First-principles data

We ran DFT-r2SCAN on Co_Ti at the (011) twin boundary in C54 TiSi2 (one solute atom per 1.13 nm², with a the shortest axis and c the longest) (remark: not checked against measurements) and found that its segregation energy from a substitutional site in bulk TiSi2 (negative if bound) (most stable site) is 0.03 eV.